First-principles data

r²SCAN + Landauer transport gives the Σ41 (540)[001] symmetric tilt grain boundary in CsCl-type RuAl (remark: this method missed its lab check on pure metals' clean boundaries; a lower structure may exist; may depend on the cell's size) an AR_↑ of 1.15 fΩ m² and a RA_↓ of 1.10 fΩ m². PBEsol + Landauer transport gives Mn solutes at the symmetric Σ11 (113)[1-10] tilt boundary in fcc Cu (solute in place of Cu, solute density per area 1.18 nm⁻²) (remark: the same calculation in r2SCAN missed its lab check on pure metals' clean boundaries; what a magnetic solute adds depends strongly on the functional; may not be converged) an AR_↑ of 0.140 fΩ m² and a RA_↓ of 0.341 fΩ m². LDA + Landauer transport gives Mn at the Σ5 (210)[001] symmetric tilt grain boundary of Rh (fcc) (solute in place of Rh, solute density per area 6.19 nm⁻²) (remark: the same calculation in r2SCAN missed its lab check on pure metals' clean boundaries; what a magnetic solute adds depends strongly on the functional; may not be converged) an AR_↑ of 0.945 fΩ m² and a RA_↓ of 1.16 fΩ m².